First-principles data

cubic AlAs (F4̄3m), recoiling As atom, bonded to 4 Al, 144-atom cell at 0 K, kicked along [0.17 -1 0.01], 48° from pointing at a bonded neighbour, on a line that passes 1.6 Å from the Al atom 4.4 Å ahead, one trajectory after a recoil of 17.2 eV / r²SCAN molecular dynamics / time of the highest potential energy: 161.6 fs / distance of the struck atom from its site (at the highest potential energy): 4.62 Å / closest Al-Al approach in the cell: 2.69 Å / closest Al-As approach in the cell: 2.02 Å / closest As-As approach in the cell: 2.17 Å